First-principles data

ScAlGa2Nb4O16 (space group P1); DFT (r2SCAN); mixing energy relative to ScGaNb2O8 and AlGaNb2O8 in the P-1 structure: 6.008 meV per atom